Calculated properties

When an In atom (neighbours O at 2.06, 2.07, 2.13, 2.20 and 2.40 Å; nearest metal Ga at 3.14 Å; 5.38 Å from the defect) at an O vacancy holding one H (charge 0; as H on metal; the missing O was bonded to 1 In, 1 Ga and 2 Zn; nearest metals Ga at 1.9 Å, Zn at 2.0 Å, In at 2.2 Å, Zn at 2.7 Å and Ga at 3.5 Å) in amorphous InGaZnO4 of low density (5.53 g/cm³) is calculated with LAK on r²SCAN geometries (remark: a learned potential made the glass; it may ionize in a larger cell; this form is never the stable one in HSE06), the net s spin on the atom (in its PAW sphere) is 0.005 electrons, the net p spin on the atom (in its PAW sphere) is 0.001 electrons and the net d spin on the atom (in its PAW sphere) is 0.000 electrons.

We ran DFT (r2SCAN) on gallium interstitial in amorphous AlN (total cell charge +1, mean over cells of the lowest-energy site) (remark: a learned potential made the glass) and found that its Bader charge of Ga is 0.42 e and its net spin moment is 0 μB.

We ran DFT (r2SCAN) on a N3≡Ga• dangling bond near the SiO2/GaN polar-face interfaces (0.7 Å into the GaN from interface 1, the Ga face, (0001), of GaN against SiO2, total charge 0, reaction: Ga• + H2O → Ga-OH + H) (remark: one path at one site in one model; the released atom ends up bonded, not free; more than one step, with one saddle converged; not checked against measurements) and found that its energy of the transition state relative to the neutral dangling bond alone and H2O in the gas is 0.22 eV.

We ran optB88-vdW//r²SCAN+rVV10 on triethylaluminium adsorbed on Mo(110) (clean surface) (1.12 nm² periodic slab model) (remark: not checked against measurements) and found that its molecular adsorption energy (negative if bound) is -2.19 eV.

We ran DFT-PBEsol on wurtzite Al0.67Sc0.33N with B on 8.33% of the cation sites ((0001) film at -3% biaxial strain, one quasi-random Al28Sc16B4N48 cell, uniform polarization reversal through the layered hexagonal structure) and found that its spontaneous polarization (half the charge switched along c) is 117.0 μC/cm².

When the reaction SiH* → H* + Si* on Si-terminated TaSi2(10-12) is calculated with harmonic transition-state theory on optB88-vdW//rev-vdW-DF2 (remark: the same calculation in rev-vdW-DF2 missed its lab check on barriers), the log10 of the forward rate constant in s⁻¹ (200 °C) is 7.6, the log10 of the forward rate constant in s⁻¹ (300 °C) is 8.6, the log10 of the forward rate constant in s⁻¹ (400 °C) is 9.2 and the log10 of the backward rate constant in s⁻¹ (300 °C, per site at unit coverages) is 8.3.

We ran rev-vdW-DF2 on SiCl2N(C(CH3)(NCH3))(CH3) adsorbed on Sc/Si-terminated ScSi(010) (axes c < a < b) and found that its shortest bond from adsorbate N to surface Sc is 2.25 Å, its shortest bond from adsorbate Si to surface Sc is 2.67 Å, its shortest bond from adsorbate Si to surface Si is 2.92 Å, its shortest bond from adsorbate Cl to surface Sc is 2.65 Å, its longest C-N bond length within the adsorbate is 1.49 Å and its C-C bond length within the adsorbate is 1.50 Å.

We ran PBEsol on r²SCAN geometries on aluminum on a ruthenium site at a coherent twin boundary (CTB) on (10-12) in Ru (P63/mmc, #194) (remark: not checked against measurements; the reference site may not be converged) and found that its segregation energy (on the tighter site in the fault plane, negative if bound) is -0.534 eV.

When chromium replacing silicon in β-Si3N4 (charge +1, spin 1/2, about Cs symmetry, nucleus: Si with 4 N at 1.72 to 1.76 Å, 2.96 Å from the atom with the most spin, mean of 2 alike) is calculated with PBEsol on HSE06 geometries (remark: the isotropic part lacks core polarization), the isotropic ²⁹Si hyperfine coupling a is -22.9 MHz and the axial ²⁹Si hyperfine coupling b (A∥ = a + 2b) is -2.03 MHz.

We ran r²SCAN on r²SCAN+rVV10 geometries on the 180° domain wall on (010) in polar orthorhombic (Pca21) Hf0.375Zr0.625O2 (with the tetragonal pattern reversed and the polar layers in register, which is locally Pbca, one random arrangement of 168 sites) (remark: not checked against measurements) and found that its wall energy is -17 mJ/m² and its mean barrier for the wall to move one step, held flat (with oxygen staying in its cation tetrahedron) is 560 mJ/m².

When an O atom (bonded to 2 Ga and 1 Zn; 3.62 Å from the defect) at an O vacancy holding one H (charge -1; as H on metal; the missing O was bonded to 2 Ga and 2 Zn; nearest metals Zn at 1.9 Å, Ga at 2.1 Å, Ga at 2.1 Å, Zn at 2.2 Å and Zn at 3.2 Å) in gallium zinc oxide (amorphous, 1 Ga per 1 Zn) is calculated with DFT (r2SCAN) (remark: such values missed their lab check; a learned potential made the glass; metals trap two of the electrons, and in HSE06 such forms are almost never as stable as charge +1), the quadrupole coupling C_Q of ¹⁷O is -4.97 MHz and the field-gradient asymmetry η is 0.68.

When boron replacing germanium in ordered GeSe0.75S0.25 (P-1, #2) (ordered-alloy cell, site 2i, Se coordination number 3, mean interatomic distance to these Se atoms 2.55 Å) is calculated with DD-RSH-CAM, the distance from the B atom to its nearest neighbour, Se (charge +1) is 1.95 Å, the displacement of the B atom from the lattice site (charge +1) is 1.21 Å, the distance from the B atom to its nearest neighbour, Se (charge -1) is 2.06 Å and the displacement of the B atom from the lattice site (charge -1) is 0.59 Å.